Simulation summary

HSE06 on r2SCAN+rVV10 geometries run on a free-standing (100) film of 8 cation layers cut from tetragonal (P42/nmc) ZrO2, indexed on a 3.6 × 3.6 × 5.2 Å cell, with 1 × (O replaced by NH) on each face per 37 Å² cell (remark: this method missed its lab check; it may have no barrier to the lower form; sensitive to the arrangement of H; only metastable; the k-mesh can miss a band edge) finished: ionization energy from the bulk VBM averaged over both surfaces = 7.17 eV
one-shot HSE06 on r2SCAN+rVV10 orbitals and geometries run on freestanding (001)-oriented monoclinic Hf0.5Zr0.5O2 (P21/c) thin film with a thickness of 6 cation layers, Hf/Zr alternating plane by plane, after adsorption of 4 H2O per side per 27 Å² cell (remark: this method missed its lab check; some molecules are loosely bound and turn easily; sensitive to the arrangement of H; the k-mesh can miss a band edge) finished: ionization energy from the bulk VBM at the surface with the higher vacuum level = 7.50 eV, ionisation potential from the bulk valence band maximum at the lower-vacuum-level face = 6.06 eV